First-principles data

PBEsol on HSE06 geometries predicts that the complex formed by a substitutional La impurity at the Hf site and a substitutional La impurity at the Hf site in monoclinic HfO2 (q = -1, S = 1/2, approximately C1 symmetry) (remark: this charge is never the stable one) has a net spin on all the Hf atoms of -0.03 electrons, a net spin on all the La atoms of 0.01 electrons and a net spin on all the O atoms of 1.02 electrons. HSE06 hybrid DFT predicts that the complex formed by a substitutional La impurity at the Zr site and a substitutional Ta impurity at the Hf site in HfZrO4 in Pc (polar o-phase, (001) planes stacked Hf/Zr/Hf/Zr, q = +1, spin state S = 1/2, local symmetry ~C1) (remark: a lower, rearranged state exists) has a net spin on all the Hf atoms of -0.01 electrons, a net spin on all the La atoms of 0.03 electrons, a net spin on all the O atoms of 0.99 electrons, a net spin on all the Ta atoms of 0.00 electrons and a net spin on all the Zr atoms of -0.02 electrons.